Relaxed structures from a DFT study of interstitial O near the interface of amorphous SiO2 on amorphous InGaZnO4

They can include metastable forms and reference structures, such as a clean host or a free molecule. Learned potentials proposed many of the starting structures, and made any amorphous part.

A periodic cell (Ga20In20O151Si35Zn20, charge -2), relaxed in r2SCAN:
246
Lattice="11 0 0 0 11 0 0 0 26.3236" pbc="T T T"
O 7.625 9.968 0.128
Si 9.314 10.03 0.116
O 9.791 0.511 0.354
O 6.762 1.886 0.408
O 4.642 3.717 0.518
O 1.514 7.497 0.472
Zn 8.885 2.11 0.604
Zn 0.452 5.777 0.607
Ga 6.3 0.153 0.725
O 2.167 2.529 0.704
O 2.192 10.496 0.781
In 5.374 5.796 0.911
O 9.547 6.047 0.959
O 6.586 7.49 1.161
O 9.95 9.017 1.231
Ga 0.867 8.658 1.949
Zn 2.975 3.889 1.99
In 8.571 7.518 1.954
O 9.039 3.239 2.146
In 1.916 1.006 2.193
O 1.055 4.735 2.202
O 6.051 10.765 2.473
O 4.27 5.381 2.657
Zn 4.638 9.341 2.723
O 2.665 8.427 2.823
Ga 10.679 3.606 2.857
O 5.99 2.851 3.145
O 10.917 7.433 3.107
O 0.73 10.236 3.111
O 0.421 1.993 3.278
O 3.522 10.902 3.327
O 3.122 2.523 3.434
Zn 7.85 2.489 3.451
Zn 3.644 6.972 3.729
O 8.129 8.533 3.721
Ga 5.554 4.523 3.773
O 7.018 5.647 3.896
Zn 0.779 5.888 3.948
Zn 7.397 10.287 3.87
In 5.031 1.208 4.004
Ga 2.239 9.827 4.136
O 8.547 0.83 4.211
O 5.106 8.195 4.269
O 10.357 4.502 4.506
In 10.629 0.605 4.648
In 9.937 8.176 4.817
O 2.41 6.137 4.948
Zn 6.808 7.397 4.911
Ga 2.548 2.223 5.175
O 6.151 10.888 5.281
O 1.738 0.574 5.378
O 4.76 4.588 5.44
In 8.394 4.93 5.372
O 7.266 3.146 5.58
O 2.651 9.017 5.705
O 10.603 9.837 5.776
O 4.247 1.899 5.918
O 8.588 6.944 5.907
Zn 5.001 9.318 5.965
O 0.188 6.986 6.113
In 7.895 1.223 6.348
O 10.085 1.849 6.313
O 1.855 3.564 6.294
Zn 10.851 3.642 6.339
Ga 3.157 4.988 6.293
Ga 1.893 7.531 6.509
Ga 5.633 3.508 6.724
O 6.186 7.942 6.937
In 1.97 10.5 7.236
O 9.432 4.753 7.312
O 3.041 6.409 7.449
Ga 9.971 6.623 7.506
O 8.157 10.497 7.481
O 6.123 1.828 7.627
Zn 10.022 9.821 7.639
O 4.227 10.159 7.578
Ga 4.489 0.981 7.661
O 6.567 4.914 7.667
O 3.993 3.914 7.9
Ga 7.497 8.819 7.887
O 2.73 1.272 8.222
O 1.559 8.623 8.171
Zn 10.338 1.658 8.339
Zn 5.583 6.603 8.315
O 9.197 8.124 8.322
Ga 2.372 3.051 8.441
O 8.471 2.217 8.485
O 0.302 10.998 8.469
Ga 7.952 4.035 8.589
O 0.534 3.243 8.771
O 0.335 6.158 8.787
Ga 6.815 1.47 9.425
In 2.251 6.969 9.396
O 4.323 7.642 9.5
O 6.809 9.102 9.596
O 5.022 0.729 9.713
Ga 10.745 4.674 9.661
In 4.731 9.629 9.717
Zn 4.824 4.144 9.816
O 6.604 3.308 9.936
O 8.909 4.904 9.948
Zn 0.909 9.667 9.957
O 3.115 3.067 10.247
O 6.231 6.096 10.432
O 3.437 5.587 10.6
O 2.814 10.137 10.742
O 7.657 0.724 10.915
In 3.126 1.147 10.944
In 8.35 9.631 10.863
O 10.3 10.343 10.861
O 1.348 8.029 11.086
Ga 7.884 5.877 11.202
O 0.5 4.997 11.333
Ga 4.74 6.767 11.301
O 9.752 2.559 11.425
Zn 2.328 4.283 11.524
O 8.927 7.324 11.658
Ga 10.556 0.929 11.786
In 7.719 2.741 11.781
O 1.254 1.63 11.96
O 4.724 8.525 12.052
In 0.089 6.937 12.323
O 5.701 2.549 12.383
Zn 10.554 3.868 12.622
O 7.581 4.701 12.604
In 2.651 8.964 12.691
O 7.526 9.505 12.797
O 3.58 1.133 13.049
O 4.53 5.755 13.089
O 9.895 0.112 13.388
O 2.139 6.899 13.402
Zn 7.882 0.297 13.55
Si 5.072 1.573 13.55
O 2.416 4.196 13.469
Zn 8.454 7.936 13.529
Ga 5.718 9.246 13.512
O 5.91 0.179 13.691
O 10.204 5.537 13.656
O 10.352 8.431 13.671
O 1.331 10.194 13.754
In 5.909 4.253 13.875
Si 3.073 5.657 13.888
In 1.877 2.05 13.978
O 8.191 2.179 14.016
Si 10.789 9.926 14.109
O 10.843 2.729 14.157
O 6.588 7.801 14.412
O 4.03 9.277 14.501
O 5.016 2.576 14.793
Si 9.447 2.596 14.979
Si 9.728 5.526 15.194
O 8.589 6.686 15.411
O 6.314 5.317 15.534
O 3.38 5.684 15.486
O 9.135 4.077 15.598
Si 6.937 6.759 15.615
O 10.326 10.051 15.676
O 2.038 2.036 15.977
O 10.991 5.907 16.126
Si 3.996 9.726 16.067
O 9.683 1.567 16.2
O 5.336 10.597 16.306
O 2.688 10.548 16.528
O 7.869 10.77 16.508
Si 9.473 0.03 16.626
Si 3.523 5.149 17.006
Si 2.415 1.038 17.149
O 4.343 3.785 17.097
O 6.573 7.413 17.052
O 4.136 8.474 17.068
Si 6.481 0.212 17.235
O 6.274 1.813 17.33
O 1.997 4.949 17.567
Si 0.577 5.727 17.6
Si 4.936 2.543 17.908
Si 5.177 7.541 17.868
O 3.75 1.445 17.999
O 4.346 6.161 17.986
O 9.932 10.732 18.141
O 1.226 0.99 18.266
O 0.811 7.195 18.258
O 10.452 5.004 18.534
O 6.43 10.615 18.745
O 9.76 2.567 18.915
Si 10.983 0.466 19.119
O 5.666 8.156 19.302
O 5.391 3.058 19.387
Si 10.214 3.937 19.712
Si 1.442 7.354 19.727
O 2.737 8.314 19.663
Si 5.909 9.653 19.921
O 10.096 1.581 19.974
O 1.91 5.925 20.278
O 0.466 10.551 20.329
O 3.095 3.582 20.504
O 0.563 3.709 20.544
O 4.454 10.063 20.535
Si 4.693 3.715 20.668
O 9.072 4.359 20.791
O 5.046 5.296 20.817
O 0.408 8.007 20.794
Si 1.873 4.494 21
Si 3.455 8.891 21.005
O 6.879 9.745 21.205
Si 0.732 9.458 21.464
O 4.154 7.661 21.791
O 2.284 9.514 21.926
O 5.089 2.947 22.019
Si 5.015 6.326 22.063
O 6.546 6.747 22.319
Si 8.869 3.979 22.355
O 7.639 2.966 22.544
O 1.937 4.769 22.587
O 10.851 9.709 22.759
Si 6.83 10.295 22.757
O 6.159 0.765 22.873
O 8.892 7.962 22.862
Si 6.206 2.364 23.014
O 10.236 3.426 22.996
O 8.396 10.54 23.137
O 8.557 5.352 23.215
O 4.382 5.529 23.341
Si 7.822 6.832 23.274
Si 9.455 9.375 23.461
O 6.142 9.236 23.735
Si 2.888 5.089 23.855
O 5.838 2.84 24.512
Si 10.607 3.408 24.59
O 2.327 6.409 24.623
O 2.927 3.728 24.739
O 0.761 2.301 24.8
O 7.492 6.916 24.854
O 2.829 9.115 25.044
O 9.718 9.299 25.037
O 3.042 0.961 25.071
O 10.96 4.884 25.189
O 9.163 3.129 25.309
Si 2.267 2.38 25.418
In 8.71 5.233 25.638
In 6.136 8.468 25.641
Si 2.718 7.6 25.669
Si 3.193 10.51 25.849
Si 5.973 3.192 26.094
O 4.263 7.269 26.143
O 4.814 10.321 26.249
O 6.884 4.539 26.309

A periodic cell (Ga20In20O151Si35Zn20), relaxed in r2SCAN:
246
Lattice="11 0 0 0 11 0 0 0 26.3236" pbc="T T T"
O 6.906 4.552 0.017
Si 9.339 10.068 0.098
O 7.649 9.97 0.18
O 9.803 0.546 0.382
O 6.769 1.896 0.441
O 1.542 7.512 0.521
Zn 8.89 2.144 0.606
O 4.675 3.743 0.585
Zn 0.451 5.802 0.587
Ga 6.311 0.16 0.737
O 2.182 2.55 0.731
O 2.188 10.492 0.816
In 5.403 5.804 0.918
O 9.544 6.048 0.971
O 6.644 7.475 1.147
O 10.006 9.046 1.195
In 8.63 7.574 1.911
Ga 0.906 8.705 1.937
Zn 2.997 3.905 1.998
In 1.924 1.029 2.2
O 9.056 3.23 2.184
O 1.056 4.753 2.202
O 6.052 10.769 2.491
O 4.306 5.413 2.676
Zn 4.617 9.376 2.736
O 2.708 8.461 2.846
Ga 10.694 3.62 2.872
O 10.944 7.47 3.102
O 0.743 10.255 3.128
O 6.002 2.843 3.168
O 0.455 2.019 3.321
O 3.521 10.935 3.355
O 3.141 2.547 3.451
Zn 7.862 2.49 3.471
O 8.154 8.543 3.684
Ga 5.556 4.512 3.787
Zn 3.659 6.992 3.755
O 7.018 5.627 3.917
Zn 0.788 5.907 3.932
Zn 7.407 10.288 3.87
In 5.045 1.209 4.024
O 8.556 0.828 4.228
Ga 2.242 9.856 4.166
O 5.134 8.212 4.278
O 10.358 4.522 4.513
In 10.641 0.614 4.654
In 9.947 8.178 4.807
O 2.418 6.13 4.938
Zn 6.829 7.397 4.891
Ga 2.559 2.211 5.181
O 6.17 10.884 5.287
O 1.747 0.561 5.4
In 8.394 4.931 5.393
O 4.766 4.58 5.451
O 7.285 3.142 5.578
O 2.641 9.008 5.714
O 10.571 9.844 5.766
O 4.258 1.889 5.925
O 8.588 6.95 5.863
Zn 5.036 9.31 5.985
O 0.19 6.993 6.101
O 10.107 1.855 6.313
O 1.866 3.558 6.282
Zn 10.868 3.65 6.346
Ga 3.159 4.98 6.291
In 7.924 1.232 6.363
Ga 1.89 7.525 6.521
Ga 5.633 3.501 6.738
O 6.218 7.937 6.955
O 9.448 4.766 7.295
In 1.993 10.483 7.262
O 3.018 6.389 7.446
Ga 10.003 6.615 7.51
O 8.166 10.497 7.482
O 6.134 1.822 7.615
Zn 10.037 9.823 7.645
O 4.241 10.139 7.576
Ga 4.505 0.959 7.676
O 6.594 4.904 7.656
O 4.003 3.904 7.903
Ga 7.519 8.823 7.906
O 2.739 1.263 8.206
O 1.559 8.612 8.18
O 9.22 8.115 8.285
Zn 10.357 1.655 8.351
Ga 2.39 3.036 8.447
Zn 5.66 6.594 8.365
O 8.489 2.219 8.455
O 0.314 10.991 8.472
Ga 7.955 4.023 8.61
O 0.551 3.248 8.749
O 0.363 6.146 8.777
Ga 6.821 1.459 9.407
In 2.28 6.958 9.402
O 4.35 7.615 9.485
O 6.844 9.074 9.618
O 5.028 0.703 9.686
Ga 10.766 4.671 9.664
In 4.76 9.597 9.749
Zn 4.834 4.099 9.846
O 6.617 3.288 9.93
O 8.933 4.91 9.925
Zn 0.911 9.642 9.99
O 3.122 3.034 10.244
O 6.264 6.076 10.426
O 3.46 5.555 10.584
O 2.832 10.104 10.722
O 7.659 0.689 10.851
In 8.348 9.632 10.932
O 10.3 10.325 10.864
In 3.12 1.115 10.951
O 1.377 7.991 11.096
Ga 7.912 5.839 11.223
O 0.51 4.975 11.332
Ga 4.767 6.718 11.317
O 9.747 2.522 11.414
Zn 2.338 4.261 11.523
O 8.944 7.297 11.672
Ga 10.552 0.9 11.825
In 7.719 2.642 11.822
O 1.253 1.601 11.94
O 4.766 8.498 12.013
O 5.697 2.506 12.367
In 0.13 6.908 12.365
Zn 10.524 3.857 12.613
O 7.609 4.634 12.589
In 2.69 8.915 12.706
O 7.568 9.493 12.863
O 3.579 1.091 13.033
O 4.561 5.704 13.072
O 9.899 0.066 13.415
O 2.436 4.15 13.449
O 2.185 6.846 13.414
Si 5.069 1.533 13.54
Ga 5.751 9.187 13.514
Zn 8.495 7.888 13.558
O 5.901 0.137 13.689
O 10.235 5.517 13.675
O 10.387 8.399 13.698
O 1.354 10.165 13.698
Zn 7.883 0.211 13.816
In 5.947 4.21 13.901
Si 3.114 5.594 13.9
In 1.878 2.028 13.963
O 8.185 2.131 14.026
O 10.831 2.696 14.122
Si 10.83 9.897 14.124
O 6.618 7.71 14.365
O 4.063 9.153 14.467
O 5.002 2.546 14.774
Si 9.45 2.577 14.972
Si 9.763 5.489 15.223
O 8.634 6.665 15.431
O 3.454 5.546 15.484
O 9.115 4.052 15.569
O 6.364 5.271 15.55
Si 6.975 6.72 15.618
O 10.419 10.052 15.704
O 1.978 1.949 15.954
Si 4.007 9.61 16.037
O 9.693 1.561 16.2
O 0.031 5.774 16.17
O 5.37 10.448 16.265
O 7.894 10.726 16.315
O 2.68 10.442 16.387
Si 9.489 0.014 16.601
Si 3.611 5.059 17.031
O 6.593 7.432 17.015
Si 2.388 0.897 17.071
O 4.111 8.388 17.071
Si 6.524 0.106 17.153
O 6.284 1.7 17.247
O 4.414 3.687 17.193
O 2.095 4.895 17.609
Si 0.631 5.579 17.648
O 3.746 1.272 17.878
Si 4.937 2.354 17.895
Si 5.208 7.502 17.867
O 4.453 6.087 17.957
O 1.237 0.768 18.208
O 9.805 10.805 18.16
O 0.775 7.07 18.28
O 10.604 4.688 18.538
O 6.569 10.531 18.667
Si 10.851 0.714 19.013
O 10.143 2.156 19.194
O 5.696 8.147 19.282
O 5.327 2.607 19.459
Si 1.336 7.422 19.744
O 2.755 8.202 19.72
Si 10.383 3.643 19.752
Si 5.92 9.656 19.858
O 4.431 10.132 20.322
O 3.191 3.853 20.407
O 0.068 0.048 20.461
O 5.609 4.977 20.489
O 1.549 6.035 20.527
O 0.303 8.399 20.521
Si 4.751 3.556 20.61
O 0.697 3.578 20.678
O 9.134 4.106 20.699
O 4.61 6.024 20.724
Si 3.379 9.078 20.939
Si 1.899 4.561 21.056
O 6.789 9.773 21.215
Si 0.594 9.792 21.312
O 2.179 9.908 21.623
O 4.973 2.942 22.083
O 4.042 8.068 22.052
Si 4.905 6.706 22.185
Si 8.835 3.95 22.279
O 6.486 6.925 22.332
O 7.571 2.983 22.533
O 2.036 4.714 22.655
O 10.867 9.758 22.736
O 8.905 8 22.845
Si 6.812 10.329 22.758
O 6.118 0.783 22.915
Si 6.151 2.383 23.034
O 10.181 3.433 23.008
O 8.514 5.384 23.03
O 8.389 10.579 23.082
Si 7.825 6.864 23.204
O 4.402 5.704 23.382
Si 9.463 9.427 23.415
O 6.174 9.287 23.795
Si 2.954 5.118 23.903
O 5.827 2.865 24.549
Si 10.599 3.456 24.578
O 2.337 6.396 24.709
O 0.791 2.393 24.811
O 3.014 3.766 24.812
O 7.524 6.898 24.808
O 9.705 9.364 25.004
O 3.045 0.978 25.12
O 2.843 9.124 25.079
O 10.918 4.955 25.162
O 9.172 3.172 25.338
Si 2.295 2.421 25.436
In 8.71 5.274 25.611
In 6.189 8.467 25.645
Si 2.743 7.612 25.71
Si 3.199 10.52 25.88
Si 5.988 3.207 26.122
O 4.294 7.295 26.193
O 4.813 10.322 26.308

A periodic cell (Ga20In20O151Si35Zn20), relaxed in r2SCAN:
246
Lattice="11 0 0 0 11 0 0 0 26.3236" pbc="T T T"
O 4.722 10.281 0.041
Si 9.267 10.038 0.102
O 7.571 9.929 0.157
O 9.698 0.517 0.418
O 6.678 1.875 0.475
O 1.482 7.479 0.528
Zn 0.377 5.783 0.616
Ga 6.251 0.126 0.741
Zn 8.793 2.105 0.71
O 4.569 3.716 0.671
O 2.118 2.493 0.769
O 2.076 10.422 0.831
In 5.327 5.779 0.917
O 9.463 6.023 1.006
O 6.551 7.459 1.181
O 9.938 9.017 1.198
In 8.546 7.565 1.92
Ga 0.887 8.71 1.92
Zn 2.952 3.88 2.02
In 1.885 0.993 2.225
O 9.011 3.241 2.24
O 1.03 4.737 2.212
O 6.044 10.751 2.503
O 4.288 5.414 2.705
Zn 4.616 9.352 2.729
O 2.704 8.447 2.839
Ga 10.67 3.611 2.893
O 10.949 7.463 3.095
O 5.991 2.845 3.185
O 0.721 10.233 3.153
O 0.419 2.003 3.324
O 3.506 10.921 3.33
O 3.119 2.531 3.465
Zn 7.845 2.497 3.548
O 8.141 8.545 3.7
Ga 5.561 4.524 3.786
Zn 3.661 6.992 3.764
O 7.028 5.638 3.924
Zn 0.794 5.909 3.932
Zn 7.395 10.29 3.892
In 5.026 1.201 4.013
Ga 2.242 9.831 4.157
O 8.554 0.817 4.26
O 5.133 8.209 4.286
O 10.367 4.529 4.529
In 10.642 0.608 4.677
In 9.957 8.183 4.789
O 2.42 6.13 4.947
Zn 6.83 7.402 4.909
Ga 2.567 2.212 5.2
O 6.15 10.889 5.293
O 1.757 0.563 5.401
In 8.407 4.951 5.399
O 4.785 4.593 5.453
O 7.313 3.151 5.576
O 2.672 9.013 5.711
O 10.593 9.833 5.771
O 4.274 1.897 5.925
O 8.608 6.966 5.876
Zn 5.03 9.313 5.983
O 0.206 7.009 6.096
O 10.125 1.868 6.32
O 1.885 3.568 6.297
Zn 10.886 3.66 6.35
Ga 3.181 4.991 6.293
In 7.945 1.245 6.38
Ga 1.907 7.531 6.515
Ga 5.656 3.515 6.733
O 6.239 7.953 6.948
O 9.471 4.78 7.298
In 2.026 10.494 7.256
O 3.054 6.411 7.439
Ga 10.023 6.634 7.506
O 8.205 10.505 7.471
O 6.16 1.842 7.616
O 6.63 4.921 7.633
Zn 10.074 9.821 7.648
O 4.266 10.152 7.587
Ga 4.536 0.972 7.665
O 4.031 3.917 7.891
Ga 7.543 8.84 7.892
O 2.773 1.272 8.204
O 1.587 8.626 8.171
O 9.238 8.126 8.297
Zn 10.382 1.663 8.351
Ga 2.417 3.044 8.434
Zn 5.706 6.616 8.359
O 0.347 0.006 8.457
O 8.515 2.235 8.457
Ga 7.994 4.048 8.595
O 0.581 3.253 8.738
O 0.396 6.164 8.761
Ga 6.849 1.492 9.419
In 2.321 6.972 9.389
O 4.385 7.653 9.479
Ga 10.811 4.683 9.646
O 6.874 9.124 9.6
O 5.068 0.733 9.692
Zn 4.866 4.121 9.822
In 4.795 9.63 9.754
O 6.653 3.33 9.914
O 8.98 4.917 9.923
Zn 0.968 9.668 9.972
O 3.162 3.054 10.225
O 6.338 6.152 10.374
O 3.53 5.574 10.547
O 2.875 10.143 10.736
O 10.357 10.354 10.839
O 7.718 0.733 10.857
In 8.405 9.66 10.886
In 3.187 1.149 10.958
O 1.44 8.027 11.069
Ga 7.971 5.894 11.189
O 0.596 4.996 11.293
Ga 4.831 6.766 11.274
O 9.822 2.552 11.383
Zn 2.415 4.288 11.508
O 9.007 7.355 11.616
Ga 10.623 0.929 11.79
In 7.794 2.716 11.79
O 1.319 1.632 11.944
O 4.813 8.544 12.017
O 5.773 2.538 12.334
In 0.187 6.937 12.302
Zn 10.646 3.848 12.581
O 7.651 4.697 12.557
In 2.745 8.966 12.716
O 7.627 9.532 12.817
O 3.661 1.143 13.038
O 4.659 5.742 12.985
O 9.969 0.109 13.375
O 2.531 4.197 13.437
O 2.27 6.891 13.362
Si 5.163 1.579 13.522
Zn 8.567 7.947 13.505
Ga 5.808 9.239 13.508
O 10.258 5.53 13.555
O 10.468 8.435 13.639
O 5.983 0.176 13.667
Zn 7.957 0.283 13.686
O 1.415 10.214 13.739
Si 3.221 5.651 13.825
In 6.03 4.267 13.888
In 1.953 2.038 13.972
O 8.278 2.185 14.002
O 10.924 2.723 14.128
Si 10.874 9.933 14.103
O 6.69 7.769 14.341
O 4.123 9.247 14.497
O 5.148 2.587 14.761
Si 9.535 2.609 14.972
Si 9.851 5.531 15.117
O 8.743 6.719 15.349
O 3.666 5.662 15.378
O 9.225 4.106 15.538
O 6.474 5.339 15.534
Si 7.093 6.787 15.583
O 10.373 10.058 15.656
O 2.113 1.996 15.955
O 0.19 5.871 15.954
Si 4.08 9.705 16.073
O 9.745 1.581 16.2
O 5.385 10.634 16.28
O 2.746 10.492 16.515
O 7.906 10.798 16.455
Si 9.515 0.033 16.616
Si 3.823 5.158 16.91
O 6.773 7.524 16.985
Si 2.456 0.987 17.134
O 4.486 3.721 17.05
O 4.284 8.458 17.075
Si 6.529 0.195 17.25
O 6.336 1.789 17.445
Si 0.779 5.576 17.417
O 2.309 5.141 17.47
Si 5.386 7.544 17.828
O 4.698 6.101 17.886
O 3.78 1.403 17.988
Si 4.963 2.501 17.961
O 0.079 4.204 18.027
O 9.937 10.737 18.135
O 1.252 0.943 18.221
O 0.525 6.906 18.291
O 9.811 4.563 18.703
O 6.468 10.53 18.728
Si 10.91 0.661 19.048
O 5.793 8.074 19.307
O 10.008 1.961 19.391
O 5.258 3.02 19.474
O 2.57 8.113 19.556
Si 1.166 7.31 19.706
Si 10.013 3.467 19.925
Si 5.86 9.596 19.893
O 4.321 9.933 20.305
O 0.266 10.92 20.427
O 2.928 3.703 20.509
O 1.504 5.977 20.53
O 0.148 8.272 20.517
Si 4.53 3.716 20.718
O 0.366 3.65 20.76
Si 3.3 8.803 20.839
O 8.765 3.834 20.895
O 4.971 5.273 20.861
Si 1.662 4.496 21.113
Si 0.564 9.625 21.325
O 6.699 9.751 21.255
O 4.024 7.65 21.731
O 2.139 9.523 21.71
O 4.877 2.935 22.091
Si 4.9 6.338 22.07
O 6.421 6.777 22.373
Si 8.656 3.827 22.498
O 1.821 4.669 22.711
O 10.735 9.727 22.688
Si 6.675 10.28 22.8
O 5.937 0.716 22.934
O 7.395 2.932 22.901
O 8.797 7.957 22.878
Si 5.928 2.308 23.134
O 10.05 3.317 23.123
O 8.46 5.324 23.173
O 8.248 10.533 23.154
Si 7.74 6.808 23.267
O 4.269 5.546 23.365
Si 9.359 9.395 23.424
O 6.014 9.217 23.798
Si 2.809 5.052 23.916
O 5.489 2.694 24.647
Si 10.512 3.389 24.68
O 2.25 6.364 24.705
O 2.872 3.718 24.849
O 0.684 2.302 24.889
O 7.444 6.89 24.868
O 9.666 9.357 25.004
O 2.776 9.081 25.084
O 2.949 0.919 25.151
O 10.859 4.895 25.219
Si 2.197 2.357 25.478
O 9.095 3.145 25.463
In 8.619 5.232 25.662
Si 2.671 7.567 25.707
In 6.088 8.431 25.659
Si 3.11 10.465 25.907
Si 5.835 3.148 26.158
O 6.752 4.511 26.244
O 4.22 7.246 26.183

A periodic cell (Ga20In20O151Si35Zn20), relaxed in r2SCAN:
246
Lattice="11 0 0 0 11 0 0 0 26.3236" pbc="T T T"
O 4.791 10.331 0.034
Si 9.337 10.12 0.129
O 7.647 9.998 0.197
O 6.762 1.922 0.437
O 9.789 0.581 0.506
O 1.546 7.528 0.52
Zn 8.867 2.182 0.632
O 4.677 3.763 0.574
Zn 0.458 5.829 0.631
Ga 6.303 0.187 0.745
O 2.192 2.563 0.752
O 2.152 10.498 0.816
In 5.389 5.825 0.898
O 9.547 6.05 1.032
O 6.621 7.504 1.139
O 10.008 9.046 1.175
In 8.607 7.605 1.897
Ga 0.916 8.732 1.929
Zn 3 3.921 2.014
In 1.913 1.041 2.208
O 9.048 3.267 2.21
O 1.063 4.764 2.225
O 6.057 10.797 2.501
O 4.311 5.429 2.67
Zn 4.622 9.395 2.717
O 2.72 8.48 2.837
Ga 10.693 3.638 2.89
O 10.972 7.497 3.107
O 0.743 10.27 3.136
O 6.004 2.857 3.17
O 0.458 2.039 3.34
O 3.52 10.951 3.349
Zn 7.863 2.506 3.494
O 3.146 2.56 3.461
O 8.157 8.558 3.683
Ga 5.558 4.528 3.783
Zn 3.664 7.01 3.75
O 7.019 5.642 3.925
Zn 0.792 5.927 3.944
Zn 7.408 10.302 3.873
In 5.045 1.222 4.024
O 8.56 0.838 4.237
Ga 2.249 9.865 4.163
O 5.139 8.231 4.267
O 10.363 4.541 4.529
In 10.644 0.622 4.659
In 9.954 8.188 4.801
O 2.431 6.142 4.938
Zn 6.832 7.41 4.889
Ga 2.559 2.217 5.184
O 6.171 10.897 5.291
O 1.751 0.567 5.406
In 8.395 4.944 5.399
O 4.772 4.585 5.45
O 7.293 3.148 5.58
O 2.639 9.014 5.711
O 10.561 9.854 5.773
O 4.26 1.895 5.931
O 8.595 6.965 5.865
Zn 5.04 9.318 5.976
O 0.196 7 6.1
O 10.113 1.863 6.318
O 1.871 3.566 6.288
Ga 3.165 4.986 6.286
In 7.929 1.235 6.366
Zn 10.87 3.658 6.352
Ga 1.896 7.529 6.519
Ga 5.635 3.5 6.736
O 6.218 7.936 6.945
O 9.449 4.774 7.301
In 1.994 10.485 7.264
O 3.018 6.389 7.446
Ga 10.007 6.623 7.508
O 8.156 10.502 7.498
O 6.14 1.823 7.614
O 4.242 10.137 7.569
Ga 4.512 0.956 7.674
O 6.599 4.902 7.658
Zn 10.03 9.835 7.652
O 4.012 3.908 7.905
Ga 7.52 8.817 7.899
O 2.748 1.262 8.217
O 1.566 8.611 8.182
O 9.223 8.12 8.289
Zn 10.366 1.659 8.352
Ga 2.398 3.041 8.445
Zn 5.659 6.586 8.355
O 8.495 2.214 8.455
O 0.318 10.993 8.476
Ga 7.957 4.016 8.613
O 0.559 3.252 8.745
O 0.362 6.151 8.779
Ga 6.833 1.442 9.401
In 2.284 6.951 9.401
O 4.356 7.599 9.477
O 6.841 9.044 9.613
O 5.038 0.687 9.678
Ga 10.768 4.672 9.659
In 4.764 9.581 9.738
Zn 4.844 4.092 9.847
O 6.624 3.271 9.931
O 8.935 4.896 9.933
Zn 0.912 9.622 9.983
O 3.131 3.03 10.244
O 6.26 6.046 10.432
O 3.455 5.549 10.586
O 2.836 10.082 10.705
O 7.664 0.662 10.847
In 3.117 1.096 10.915
In 8.345 9.596 10.926
O 10.296 10.29 10.855
O 1.378 7.973 11.1
Ga 7.909 5.816 11.231
O 0.512 4.957 11.33
Ga 4.767 6.7 11.316
O 9.744 2.495 11.406
Zn 2.343 4.252 11.525
O 8.941 7.277 11.675
Ga 10.542 0.869 11.809
In 7.719 2.619 11.818
O 1.245 1.57 11.907
O 4.767 8.477 12.005
O 5.701 2.48 12.368
In 0.134 6.884 12.368
Zn 10.522 3.83 12.602
O 7.606 4.608 12.594
In 2.689 8.892 12.694
O 7.562 9.463 12.858
O 3.577 1.059 12.998
O 4.558 5.68 13.076
O 9.897 0.037 13.408
O 2.181 6.82 13.421
Si 5.06 1.501 13.527
O 2.434 4.126 13.453
Ga 5.749 9.154 13.512
Zn 8.496 7.866 13.563
O 5.89 0.105 13.689
O 10.23 5.487 13.664
O 10.389 8.373 13.704
O 1.353 10.147 13.682
Zn 7.877 0.181 13.799
In 1.87 1.991 13.919
In 5.938 4.178 13.895
Si 3.112 5.57 13.907
O 8.177 2.097 14.017
O 10.824 2.663 14.111
Si 10.833 9.875 14.119
O 6.621 7.685 14.375
O 4.057 9.086 14.455
O 4.976 2.514 14.763
Si 9.443 2.542 14.962
Si 9.76 5.451 15.212
O 8.636 6.629 15.427
O 6.359 5.236 15.547
O 3.46 5.524 15.494
O 9.108 4.016 15.557
Si 6.978 6.683 15.618
O 10.435 10.034 15.704
O 1.975 1.857 15.9
Si 4 9.523 16.028
O 9.675 1.529 16.195
O 0.032 5.728 16.155
O 5.367 10.361 16.245
O 7.899 10.663 16.305
O 2.653 10.329 16.369
Si 9.487 10.98 16.6
Si 2.363 0.8 17.015
Si 3.61 5.03 17.04
O 6.609 7.38 17.029
Si 6.518 0.037 17.123
O 4.12 8.302 17.065
O 6.271 1.637 17.165
O 4.372 3.628 17.178
O 2.095 4.907 17.619
Si 0.614 5.553 17.641
O 3.741 1.157 17.795
Si 4.899 2.262 17.786
Si 5.225 7.441 17.878
O 4.483 6.017 17.993
O 1.219 0.732 18.154
O 9.794 10.781 18.164
O 0.693 7.045 18.279
O 10.616 4.631 18.526
O 6.548 10.476 18.643
Si 10.859 0.687 19
O 10.15 2.123 19.214
O 5.696 8.086 19.301
O 5.216 2.353 19.431
O 5.92 3.668 19.573
Si 1.262 7.404 19.738
O 2.703 8.14 19.672
Si 10.42 3.608 19.761
Si 5.905 9.617 19.851
O 3.249 4.002 20.333
O 4.399 10.059 20.28
O 0.151 0.038 20.439
O 1.452 6.028 20.546
O 0.257 8.399 20.526
O 0.761 3.524 20.657
Si 4.812 4.058 20.729
O 9.204 4.125 20.721
Si 3.379 8.971 20.895
Si 1.913 4.569 21.034
O 5.11 5.629 20.962
O 6.758 9.78 21.212
Si 0.617 9.778 21.317
O 2.203 9.782 21.646
O 4.083 7.91 21.921
O 5.04 3.201 22.081
Si 5.007 6.615 22.216
Si 8.891 4.007 22.3
O 6.521 7.066 22.494
O 7.62 3.063 22.576
O 2.111 4.72 22.628
O 10.877 9.851 22.73
Si 6.784 10.418 22.728
O 6.102 0.893 22.759
O 8.959 8.086 22.872
Si 6.163 2.483 22.989
O 10.231 3.487 23.037
O 8.573 5.457 23.023
O 8.369 10.656 23.042
Si 7.911 6.936 23.259
Si 9.47 9.54 23.412
O 4.431 5.738 23.482
O 6.131 9.464 23.84
Si 2.966 5.137 23.919
O 5.821 2.857 24.535
Si 10.611 3.473 24.615
O 2.31 6.416 24.696
O 0.787 2.393 24.848
O 2.994 3.785 24.829
O 7.642 6.978 24.869
O 9.72 9.522 24.997
O 3.047 0.992 25.141
O 2.836 9.143 25.077
O 10.929 4.964 25.216
O 9.174 3.185 25.351
Si 2.296 2.433 25.458
In 6.191 8.505 25.626
In 8.732 5.288 25.658
Si 2.736 7.626 25.697
Si 3.186 10.531 25.895
Si 5.982 3.226 26.1
O 4.29 7.312 26.168
O 6.893 4.582 26.299
